First-principles data

[ωB97M-V/SMD//B3LYP-D4 with no outer waters] aqueous species GaI₂(H₂O)₄⁺, singlet octahedral complex: IAO charge on Ga = 0.81 e, average net charge per I ligand from IAO population analysis = -0.34 e, mean q_IAO per H₂O ligand = 0.22 e, q_IAO(most positive H) = 0.447 e